- RbPbSbBr4Cl2 [C2]: revTPSS (remark: doubtful: it includes the strain energy of another functional's geometry) RbPbSbCl6–RbPbSbBr6 mixing energy (P312 endmembers as reference) -0.125 meV/atom